DFT results

At the DFT-PBE level, BeRh5Sc2B2 (#127) shows a formation energy of -0.83 eV/atom. At the DFT-r2SCAN level, NaLiTe (P63/mmc) (no spin) shows a density of 3.51 g/cm³ and a cohesive energy of 2.77 eV/atom.